First-principles data

According to r²SCAN, MgGeF$_{6}$ (R-3) has a static dielectric constant of 4.7.

At the r²SCAN level, barium gold oxide (Ba$_{2}$AuO$_{3}$) (C2/m) shows a density-of-states mass of the electrons of 0.97 mₑ, an electron mass in the lightest direction of 0.36 mₑ, an electron mass in the heaviest direction of 1.47 mₑ, an electrons' distance to the next band at their edge of 0.61 eV, a density-of-states mass of the holes of 3.51 mₑ and a hole mass in the lightest direction of 0.17 mₑ.

At the r²SCAN level, LiIn(TeO3)2 (P3) shows a net magnetic moment of 0.00 μB per atom.

At the r2SCAN+rVV10 level, 6H-RbMgCl$_{3}$ (P6$_{3}$/mmc) shows a formation energy of -2.31 eV per atom.

At the r²SCAN level, lithium aluminum sulfide (LiAlS$_{2}$) (Pna2$_{1}$) (remark: without LO-TO splitting) shows a highest zone-center phonon frequency of 474 cm⁻¹.

At the HSE level, Cd$_{2}$ZnTeO$_{6}$ (R3) shows a theoretical band gap of 2.65 eV.

At the r²SCAN level, CaIrP (P213) shows a theoretical band gap of 0.00 eV.

According to r2SCAN+rVV10, Sb$_{4}$S$_{5}$I$_{2}$ (C2) has a net magnetic moment of 0.00 μB per atom.